First-principles data

crystal  system  method  remark  mean initial-state Si 2p binding-energy shift (relative to the mean line inside the 4H-SiC) [eV]  lowest initial-state Si 2p binding-energy shift (relative to the mean line inside the 4H-SiC) [eV]  highest initial-state Si 2p binding-energy shift (relative to the mean line inside the 4H-SiC) [eV]
model 2 of SiO2 on polar 4H-SiC surfaces  model's 11 Si atoms bonded to three C and one O in the 4H-SiC in a stack  PBEsol on HSE06 geometries  atoms' shifts narrowly missed their lab check; one small model of the interface; the frozen core made Si's shifts 12% too large in test molecules  0.22  -0.04  0.50